Simulation summary

Cs2UO4 [I4/mmm], (100) surface, 8.7 Å film by HSEsol => electron affinity 1.03 eV
Al2Se3 [P3m1], sheet, 1 layer by HLE17 (remark: doubtful) => electron affinity 5.79 eV